| crystal | space group | system | functional | strain component in the direction normal to (0001) [%] |
|---|---|---|---|---|
| γ′-gallium selenide | - | (0001) biaxial strain, ε = -4.5% | HSE06+D3 | 2.366 |
| ScGaAl$_{2}$N$_{4}$ | R3m | (0001) biaxial strain, ε = +0.75% | r2SCAN | -0.336 |
| Mg$_{2}$Zn$_{3}$S$_{4}$Te | R3m | (0001) biaxial strain, ε = +0.75% | HSE06 | -0.455 |
| CdI2-type silicon disulfide | - | (0001) biaxial strain, ε = +3% | HSE06+D3 | -1.255 |
| GaSb$_{3}$Se$_{4}$Te$_{2}$ | R3m | (0001) biaxial strain, ε = -0.8% | r²SCAN+rVV10 | 0.872 |
| MgZn$_{2}$S$_{2}$Se | P3m1 | (0001) biaxial strain, ε = +0.5% | PBEsol | -0.356 |
| LaPtSbO$_{6}$ | P312 | (0001) biaxial strain, ε = +1.6% | r2SCAN | -2.024 |
| Ba$_{2}$ZnH$_{6}$ | P$\bar{3}$m1 | (0001) biaxial strain, ε = -1.2% | r2SCAN | 0.599 |
| SnGe$_{4}$Se$_{4}$Te | R3m | (0001) biaxial strain, ε = +0.75% | r2SCAN | -1.228 |
| Mo$_{2}$Si$_{3}$C$_{5}$ | R3m | (0001) biaxial strain, ε = +1% | r2SCAN | -0.553 |
| K4SeSO6 | P3m1 | -1% biaxial strain parallel to (0001) | r2SCAN | 1.011 |
| ilmenite-type sodium niobate | R$\bar{3}$ | (0001) biaxial strain, ε = -1% | r2SCAN | 0.643 |
| Cd$_{3}$Se$_{2}$Te | P3m1 | (0001) biaxial strain, ε = -1.5% | HSE06 | 1.236 |
| Ta$_{2}$WSiC$_{4}$ | P3m1 | (0001) biaxial strain, ε = +0.8% | r2SCAN | -0.674 |
| hafnium diselenide | R$\bar{3}$m | (0001) biaxial strain, ε = +3% | HSE06+D3 | -1.419 |
| MoSeTe | R3m | +1.5% biaxial strain in the (0001) plane | rev-vdW-DF2 | -1.041 |